First-principles data

Compound & Case & Functional & Remark & Mean internuclear distance r of the bonds taking part in the stretch [Å] \\
\hline
α-quartz SiO2(10-10) surface with 7.6 vicinal silanols/nm² & band of the O-H stretch of weakly hydrogen-bonded OH bonded to Si (one mode per cell) at the reacting site before the step O-H* + SiMe3(NMe2) → O-SiMe3* + HNMe2, 1.3 nm² cell & PBEsol & - & 0.989 \\
Si(100)-(2×1):H with one H bonded to each Si of every dimer & band of the C-C stretch of CH2 bonded to C and Si (mixed with the C-C stretch of CH3 bonded to C; rock of CH3 bonded to C; the lower in wavenumber of 2 such; one mode per cell) at the reacting site after the step Si-H* + Si(nPr)Cl3 → Si-Si(nPr)Cl2* + HCl, 1.2 nm² cell & PBEsol & the product may have lower forms & 1.527 \\
Si3N4 (amorphous, surface NH2: 4.3 nm⁻², surface NH: 4.3 nm⁻²) & band of the symmetric N-H stretch of hydrogen-bonded NH2 bonded to Si (mixed with the antisymmetric N-H stretch of weakly hydrogen-bonded NH2 bonded to Si; one mode per cell) at the reacting site before the step N-H* + SiMe3(NMe2) → N-SiMe3* + HNMe2, 1.2 nm² cell & PBEsol & one small patch, and a learned potential made the glass & 1.021 \\
Ru(0001) (clean) & band of the C-H stretch of CH bonded to two C and two Ru (one mode per cell) at the reacting site after the step RuCp2 → Ru(C5H5)* + C5H5*, 1.0 nm² cell & PBEsol & the product may have lower forms & 1.100 \\